First-principles data

PBEsol on r2SCAN+rVV10 geometries gives SrSnO3 with the perovskite structure ((001) film at -2% biaxial strain, space group P21/m, pseudocubic axes a ≤ b) (remark: this method missed its lab check) an optical dielectric constant ε_opt (E ∥ a) of 4.33, a high-frequency relative permittivity ε_∞ in the b direction of 4.33 and a clamped-ion dielectric constant in the c direction of 4.42. rev-vdW-DF2//r2SCAN+rVV10 gives GaEt3 adsorbed on 4H-SiC(0001), with one OH on each top Si atom (coverage 1.02 per nm², intact) (remark: not checked against measurements; an idealized termination) an E_slab+ads − E_slab − E_ads,free of -0.63 eV.